Computed values

Formula & Space group & Case & Method & Remark & Result \\
\hline
trigonal Al$_3$As$_2$Sb & P3m1, no. 156 & +2% biaxial strain in the (0001) plane, other dimensions held & RS-DDH & - & calculated bandgap energy 1.1 eV \\
tetragonal GaNi$_2$Ti$_3$ & P4/mmm, no. 123 & - & PET-OMat-S (machine-learned potential) & - & average volume per atom 14 Å3/atom \\
tetragonal IrSi & P4/nmm, no. 129 & - & MS2 & doubtful & average v$_F$ 4.478 10⁵ m/s \\
orthorhombic CFLuN$_2$ & Cmcm, no. 63 & - & r²SCAN & - & hole effective mass (harmonic mean over directions) 0.929 m₀; VRH shear modulus G 59.48 GPa; Hill Young's modulus E$_H$ 149.0 GPa; isotropic Poisson ratio (VRH) 0.253; polycrystalline longitudinal sound velocity 5.106 km/s \\
Ta2TiC3 & Immm & - & SG4 & - & average volume per atom 11 Å3/atom \\
tetragonal AgCdPtZn & P4mm, no. 99 & - & vdW-DF3-opt2 & - & average volume per atom 17 Å3/atom \\
orthorhombic GePbS$_2$ & Amm2, no. 38 & - & r2SCAN+rVV10+SOC & - & ΔE$_f$ -0.4 eV atom⁻¹ \\
rhombohedral AsBi$_3$Ga$_4$ & R3m, no. 160 & - & PBEsol & without LO-TO splitting & highest-frequency Γ mode without LO–TO splitting 232 cm-1 \\
tetragonal AlAu$_6$Mo & P4/mmm, no. 123 & - & r²SCAN & not the ground state & density of states within about 0.2 eV of the Fermi energy 0.406 states/eV per atom; near-E$_F$ spin polarization -28.06 %; largest atomic spin magnetic moment 2.705 μB \\
rhombohedral F$_2$Lu$_2$OSe & R-3m, no. 166 & -1% biaxial strain in the (11-20) plane & HSE06 & - & calculated bandgap energy 3.9 eV \\
orthorhombic Al$_4$NiPdRu$_4$ & Amm2, no. 38 & -0.5% uniaxial strain along [001] & r²SCAN & - & average volume per atom 13 Å3/atom \\
orthorhombic Ga$_2$In$_2$N$_5$Sc & Imm2, no. 44 & - & PET-MAD-S 1.6+D3(BJ) (machine-learned potential) & - & lowest zone-center optical phonon frequency (negative if imaginary) 83.24 cm-1; mean phonon thermal conductivity κ$_{ph}$ at a temperature of 300 K 54.64 W/m-K; orientation-averaged phonon thermal conductivity at room temperature for isotopically pure material 56.48 W/m-K \\
tetragonal AuInO$_4$Ra$_2$ & P4/mmm, no. 123 & +1.5% biaxial strain in the (110) plane & r2SCAN+D3(BJ) & - & strain energy 4.887 meV/atom; ⟨σ$_∥$⟩ (tension positive) 2.690 GPa \\
orthorhombic CGe$_3$Si$_2$ & Imm2, no. 44 & +1% biaxial strain in the (001) plane & GFN1-xTB (tight binding) & without LO-TO splitting & highest-frequency Γ mode without LO–TO splitting 488 cm-1 \\
cubic InMg$_7$ & Fm-3m, no. 225 & - & PBEsol & - & density of states within about 0.2 eV of the Fermi energy 0.426 states/eV per atom; VRH shear modulus G 22.17 GPa; Hill Young's modulus E$_H$ 55.89 GPa; elastic tensor component C$_{11}$ 60.41 GPa; elastic tensor component C$_{12}$ 28.16 GPa; elastic tensor component C$_{44}$ 27.44 GPa \\
tetragonal HfMoRhTa & P4mm, no. 99 & - & HSEsol & - & density of states within about 0.2 eV of the Fermi energy 0.345 states/eV per atom \\
Ni2Al & Cmc21 & at 5 GPa & r2SCAN-L & - & density of states within about 0.2 eV of the Fermi energy 0.729 states/eV per atom \\
tetragonal InSc$_2$Zr & P4/mmm, no. 123 & -2% biaxial strain in the (001) plane & PET-OMAD-S (machine-learned potential) & doubtful: it relaxed to a cell whose proportions differ from the given one's by over 8% & lowest zone-center optical phonon frequency (negative if imaginary) 95.17 cm-1 \\
monoclinic AlO$_6$Sr$_2$Ta & C2/m, no. 12 & - & DD-r2SCANH+SOC & - & calculated bandgap energy 6.3 eV \\
rhombohedral CaSSrTe & R3m, no. 160 & - & optPBE-vdW & - & lowest zone-center optical phonon frequency (negative if imaginary) 102.3 cm-1 \\
rhombohedral AlGa$_2$In$_2$N$_5$ & R3m, no. 160 & - & rev-vdW-DF2 & - & ΔE$_f$ -0.5 eV atom⁻¹ \\
monoclinic H$_2$In$_2$O$_2$SSe & Pm, no. 6 & - & PBEsol & - & ΔE$_f$ -1.0 eV atom⁻¹ \\
orthorhombic Cr$_2$Ir & Cmcm, no. 63 & - & PBEsol+SOC & - & density of states within about 0.2 eV of the Fermi energy 1.214 states/eV per atom \\
monoclinic Be$_2$SeTe$_3$Zn$_2$ & Cm, no. 8 & - & HSE06 & doubtful: it includes the strain energy of another functional's geometry & ΔE$_f$ -0.6 eV atom⁻¹ \\
monoclinic C$_2$SiTi & Cm, no. 8 & - & PET-OMAD-S (machine-learned potential) & without LO-TO splitting & highest-frequency Γ mode without LO–TO splitting 761 cm-1 \\
cinnabar-type HgSe & P3$_2$21, no. 154 & +3% biaxial strain in the (11-20) plane, other dimensions held & rVV10 & - & strain energy 8.886 meV/atom; ⟨σ$_∥$⟩ (tension positive) 1.532 GPa \\
hexagonal N$_2$SeTeZr$_4$ & P-6m2, no. 187 & - & N12 & - & density of states within about 0.2 eV of the Fermi energy 0.444 states/eV per atom \\
orthorhombic Cd$_2$MgSe$_3$ & Cmc2$_1$, no. 36 & +1% biaxial strain in the (001) plane & HSE06 & without LO-TO splitting & highest-frequency Γ mode without LO–TO splitting 272 cm-1 \\
tetragonal NbSi$_2$Ti$_2$ & P4/mbm, no. 127 & -1.5% uniaxial strain along [110] & HSE12s+SOC & - & average volume per atom 15 Å3/atom \\
monoclinic H$_2$K$_2$SSe & Pm, no. 6 & - & PBEsol & - & ΔE$_f$ -0.7 eV atom⁻¹ \\
Mg$_2$Ni$_3$Si Laves phase & - & - & SG4 & - & density of states within about 0.2 eV of the Fermi energy 0.388 states/eV per atom \\
rhombohedral Ag$_2$BiCl$_6$In & R3, no. 146 & - & HSE06 & - & calculated smallest direct gap 3.775 eV \\